First-principles data

compound & space group & method & remark & formation energy referenced to the I-42d phases of NaInO2 and LiInO2 [meV/atom] \\
\hline
tetragonal ordered Na0.5Li0.5InO2 & I-4, no. 82 & RPA@r2SCAN & doubtful: the cell and its end members may not have kept one structure & 34.64 \\